First-principles data

fcc nickel(001) surface, thickness t = 5.2 Å / PW91 (remark: doubtful: it includes the strain energy of another functional's geometry) / surface energy: 2.2 J/m² [measured: Ni (Fm-3m): mean surface energy = 1.81 J/m² (solid-vapor, at the melting point)]
N2 V1 W1(100) surface [#44], thickness t = 8.4 Å / r2SCAN+SOC (remark: doubtful: it includes the strain energy of another functional's geometry) / surface energy: 2.8 J/m²
antifluorite rubidium selenide(111) surface, thickness t = 9.2 Å / MACE-MPA-0 (machine-learned potential) / surface energy: 0.1 J/m²
ZrO2 [Pnma], (010) surface, 6.8 Å film / AM05 (remark: doubtful: it includes the strain energy of another functional's geometry) / surface energy: 1.5 J/m² [measured: ZrO2 (amorphous): mean surface energy = 0.7 J/m² (surface enthalpy, derived from experimental data)]
tetragonal indium monotelluride(101) surface [#140], thickness t = 5.5 Å / SevenNet-l3i5 (machine-learned potential) / surface energy: 0.1 J/m²
β-LiPb(110) surface [#221], thickness t = 7.6 Å / DFT (PBE) / surface energy: 0.4 J/m²
cubic gallium nitride(110) surface, thickness t = 9.5 Å / MS2 (remark: doubtful: it includes the strain energy of another functional's geometry) / surface energy: 2.1 J/m²
As1 Ga4 Sb3(010) surface [#8], thickness t = 8.5 Å / SevenNet-0 (machine-learned potential) / surface energy: 0.4 J/m²
Pd1 S1 Se1(100) surface [#29], thickness t = 5.8 Å / DFT (PBEsol) / surface energy: 0.4 J/m²
Cd1 Mg2 O6 Zn3(10-10) surface [#157], thickness t = 9.9 Å / DFT-LDA (remark: doubtful: it includes the strain energy of another functional's geometry) / surface energy: 1.5 J/m²
Hg2ZnS2Se [P3m1], (11-20) surface, 10.4 Å film / r2SCAN+D3(BJ)-ATM (remark: doubtful: it includes the strain energy of another functional's geometry) / surface energy: 0.3 J/m²
As1 Cu1 Si1 Zr1(100) surface [#129], thickness t = 9.1 Å / DFT (PBEsol) / surface energy: 1.8 J/m²
wurtzite gallium phosphide(10-10) surface [#186], thickness t = 6.7 Å / PET-OMAD-S (machine-learned potential) / surface energy: 0.7 J/m² [measured: GaP (zinc-blende, F-43m): surface energy = 1.9 J/m² ((110) face)]
L10 PdAu(110) surface [#123], thickness t = 6.0 Å / DFT-LDA / surface energy: 2.0 J/m²
galena (lead sulfide) [#225], (110) slab, thickness t = 14.6 Å / r2SCAN meta-GGA (remark: doubtful: it includes the strain energy of another functional's geometry) / surface energy: 0.5 J/m²
tetragonal molybdenum dioxide(001) surface, thickness t = 7.9 Å / DFT-LDA (remark: doubtful: it includes the strain energy of another functional's geometry) / surface energy: 1.2 J/m²